With hybrid DFT (HSE06), we obtain for an O dangling bond (backed by one Si) with added H near the interface of SiO2 on Si(001) (model 3) (5.4 Å into the a-SiO₂ from interface 1) (remark: one site in one model; a lower structure may be missing; this method missed its lab check) a binding energy (positive if bound) relative to interstitial H 5.4 Å into the amorphous SiO2 (Fermi level at the VBM of Si) of 3.55 eV, a binding energy (positive if bound) relative to interstitial H 5.4 Å into the amorphous SiO2 (Fermi level at mid-gap of Si) of 3.55 eV and a binding energy (positive if bound) relative to interstitial H 5.4 Å into the amorphous SiO2 (Fermi level at the CBM of Si) of 3.54 eV.